Q: What does LAK on r²SCAN geometries give for an O atom (bonded to 3 Ga; 3.75 Å from the defect) at interstitial H (charge -1; as a hydroxyl; nearest metals Zn at 2.4 Å, In at 2.6 Å, In at 3.0 Å, Ga at 3.2 Å and Ga at 3.2 Å) in amorphous InGaZnO4 of low density (5.24 g/cm³) (remark: such values missed their lab check; a learned potential made the glass; metals trap two of the electrons, and in HSE06 such forms are almost never as stable as charge +1; includes a lasting rearrangement of the glass)?
A: The quadrupole coupling C_Q of ¹⁷O is 6.15 MHz.

Q: What does r²SCAN+rVV10 give for the reaction [C5H5N]* + Ru(PhEt)(Et-chd) → [C5H5N]Ru(PhEt)* + Et-chd (Ru(PhEt)(Et-chd) = (1-ethyl-1,4-cyclohexadiene)(ethylbenzene)ruthenium) at a full inhibitor layer of pyridine (bound by pyridine → pyridine*; 2.5 per nm²), less one molecule per cell, on clean ruthenium (0001) surface (1.57 nm² surface unit cell) (remark: not checked against measurements; a spectator ligand has slipped on or left its metal)?
A: The reaction energy (from the separated reactants to the adsorbed products) is -1.51 eV.

Task: estimate the r²SCAN on HSE06 geometries result for P on Si's site next to interstitial O in α-quartz SiO2 (P3221) (charge 0, spin 1/2, about C2 symmetry, nucleus: O with 1 P at 1.57 Å, part of the defect and with the most spin) (remark: in a test radical the isotropic part was over 25% off the all-electron value).
Answer: isotropic ¹⁷O hyperfine coupling a -84.7 MHz and axial ¹⁷O hyperfine coupling b (A∥ = a + 2b) -123 MHz

Task: estimate the LAK on r²SCAN geometries result for SiC (polytype 4H, P63mc) with 3.8×10²⁰ cm⁻³ of Al impurities at 0.781% occupancy of the Si sublattice (dopants: neutral and periodic, site: hexagonal, neighbors: 4 C, lattice: undoped r2SCAN, site symmetry: 3m, SOC: off) (remark: the same calculation in HSE06 missed its lab check; another form is close in energy, and other methods may prefer it).
Answer: optical effective mass along c (undoped host with as many holes in rigid bands) 1.18 m_e and optical effective mass perpendicular to c (undoped host with as many holes in rigid bands) 1.17 m_e

Task: estimate the RPBE on r²SCAN+rVV10 geometries result for Ti adatom on free-standing DV-graphene (remark: the same calculation in r2SCAN+rVV10 missed its lab check).
Answer: binding energy (at its deepest site, against the free atom, positive if bound) 6.11 eV, energy relative to the free atom (at the transition state for passing through) -4.86 eV, energy relative to an adatom on the pristine sheet (at its deepest site) -4.98 eV and energy relative to an adatom on the pristine sheet (at the transition state for passing through) -3.73 eV

Task: estimate the HSE06-D3(BJ)//r²SCAN+rVV10 result for the reaction EtOH → OEt* + H* (by O-H scission; EtOH = ethanol) on native oxide of molybdenum, modeled as amorphous MoO3 with 4.1 OH per nm² (1.46 nm² surface unit cell) (remark: not checked against measurements; one patch of a glass that a learned potential made).
Answer: reaction energy (from the separated reactants to the adsorbed products) -0.75 eV

Task: estimate the transition-state theory on PBE0-D3(BJ) result for the gas-phase reaction Sc(OiPr)3 + NH3 → Sc(NH2)(OiPr)2 + iPrOH (remark: not checked against measurements; the saddle lies below the separated products; the reactants first form a complex; the barrier from the reactants' complex may be much higher).
Answer: log10 of the rate per molecule in s⁻¹ under 100 Pa of the co-reactant (200 °C) 0.1, log10 of the rate per molecule in s⁻¹ under 100 Pa of the co-reactant (300 °C) 1.6 and log10 of the rate per molecule in s⁻¹ under 100 Pa of the co-reactant (400 °C) 2.7

Q: What does HSE06 on r²SCAN geometries give for an O atom (bonded to 1 Ga and 2 Zn; to 1 Ga and 3 Zn without the defect; 2.79 Å from the defect) at an O vacancy holding one H (charge -1; as H on metal; the missing O was bonded to 4 Zn; nearest metals Zn at 1.6 Å, Zn at 1.8 Å, Zn at 1.9 Å, Zn at 2.1 Å and Zn at 2.9 Å) in amorphous Ga-Zn mixed oxide with a molar Ga-to-Zn ratio of 1:2 (remark: such values missed their lab check; a learned potential made the glass; it may ionize in a larger cell; metals trap two of the electrons, and in HSE06 such forms are almost never as stable as charge +1)?
A: The quadrupole coupling C_Q of ¹⁷O is 4.44 MHz.